Computed values

compound, symmetry, functional, result
LiAgSnSb₂, No. 115, PET-OMat-S (machine-learned potential), ΔEf -0.1 eV/atom
SbNbS4, Cm, r2SCAN, mean density of states in a window of roughly ±0.2 eV centred on EF 0.184 states/eV per atom